DFT results

Compound & Symmetry & Functional & Remark & net magnetization [μB per atom] \\
\hline
monoclinic AgPO$_{3}$ (silver metaphosphate) & C2/c, no. 15 & DFT-r2SCAN & - & 0.0 \\
triclinic Mg$_{8}$Cd$_{3}$InTe$_{12}$ & P1, no. 1 & HSEsol & - & 0.0 \\
Lu2IrO6 & P42/mnm & DFT-r2SCAN & - & 0.0 \\
BiGa(BO3)2 & R-3c & DFT-r2SCAN & - & 0.0 \\
tetragonal Li$_{2}$Pd$_{2}$Al & I4/mmm, no. 139 & DFT-PBEsol & - & 0.0 \\
HfSn3S8 & P63mc & HSE06+D3 & - & 0.0 \\
BSe & R-3m & DFT-HSE06 & - & 0.0 \\
tetragonal Cu$_{2}$MgGeSe$_{4}$ & I$\bar{4}$2m, no. 121 & DFT-r2SCAN & - & 0.0 \\
tetragonal PdAu$_{4}$ & I4/m, no. 87 & DFT-r2SCAN & - & 0.0 \\
tetragonal Fe$_{2}$RhPd & P4mm, no. 99 & DFT-r2SCAN & the magnetic order is undecided & 1.9 \\
Mn2TiO6 & Pnnm & DFT-r2SCAN & - & 0.0 \\
Cu2Si2O5 & P1 & r2SCAN+U+rVV10 & - & 0.0 \\
tetragonal MgBr$_{2}$ (magnesium bromide) & P4$_{2}$/nmc, no. 137 & r2SCAN+rVV10 & - & 0.0 \\
hexagonal CuHgZn$_{14}$ & P$\bar{6}$m2, no. 187 & r2SCAN+rVV10 & - & 0.0 \\
orthorhombic ScPd$_{5}$Au$_{4}$ & Cmmm, no. 65 & DFT-r2SCAN & - & 0.0 \\
monoclinic CuMoO$_{4}$ (copper molybdate) & P2$_{1}$/m, no. 11 & r2SCAN+rVV10 & - & 0.0 \\